{"compound": "monoclinic Ga₂Te₂S", "space_group": "Cc", "method": "r2SCAN+rVV10", "BTE-calculated LTC along the a axis at 300 K using r2SCAN [W m-1 K-1]": 5.14, "κL along b at 300 K (r2SCAN, phonon BTE) [W m-1 K-1]": 3.78, "κph ∥ c (300 K, BTE, r2SCAN) [W m-1 K-1]": 5.71, "r2SCAN BTE mean free path Λ50 at 50% thermal conductivity accumulation at 300 K [nm]": 76.6, "κL (avg., isotopically pure, 300 K, r2SCAN-BTE) [W m-1 K-1]": 4.82, "four-phonon contribution to the total scattering rate of heat-carrying phonons at 300 K (BTE, r2SCAN) [%]": 9.1}
{"compound": "MgSnAsP", "space_group": "I212121", "method": "HSE", "computed energy gap [eV]": 1.67}
{"compound": "tetragonal TiCrSbO₆", "space_group": "P4̄2₁m", "method": "r2SCAN+U", "density [g/cm3]": 5.45, "signed distance to the hull of all other phases (positive above) [meV atom⁻¹]": 12}
{"compound": "Zr4C3O", "space_group": "Cmmm", "method": "GGA-PBEsol", "resistivity ρ at 300 K [micro-ohm cm]": 16.2}
{"compound": "Hg2CdTe3", "space_group": "Cc", "method": "HSE", "Λ50 at 300 K (phonon BTE, HSE06) [nm]": 91.2, "proportion of heat-carrying phonon scattering due to 4-phonon interactions at 300 K (Peierls-Boltzmann equation, HSE06 hybrid functional) [%]": 35.2}
{"compound": "orthorhombic Sn₆La₂Li", "space_group": "Cmmm", "method": "r²SCAN", "E_f [eV atom⁻¹]": -0.55}
{"compound": "orthorhombic Pu₂Si₃", "space_group": "Cmcm", "method": "r2SCAN, from the optical spectrum", "conduction-electron plasma energy [eV]": 1.52}
{"compound": "orthorhombic Lu₂BaO₄", "space_group": "Pnma", "system": "temperature: 300, grain: 20, mass of: O, mass: 60.0", "method": "Boltzmann equation in r2SCAN, with O's mass set to 60", "share of κ_lat due to interband phonon tunnelling at 300 K (r2SCAN, Boltzmann equation, mass substitution on one element) [%]": 9.00, "4-phonon to total scattering rate ratio τ_4ph⁻¹/τ_tot⁻¹ for heat-carrying modes with one element's mass rescaled (phonon BTE, r2SCAN, 300 K) [%]": 5.5, "phonon mean free path at 50% cumulative lattice thermal conductivity at 300 K (BTE, r2SCAN, one element's mass changed) [nm]": 21.6, "BTE-calculated LTC along the a axis at 300 K using r2SCAN with one element assigned a different mass [W m-1 K-1]": 3.16, "b-axis lattice thermal conductivity at 300 K (BTE, r2SCAN) with the atomic mass of one element changed [W m-1 K-1]": 6.56, "c-axis lattice thermal conductivity at 300 K from the Boltzmann transport equation in r2SCAN with the atomic mass of one element altered [W m-1 K-1]": 2.83}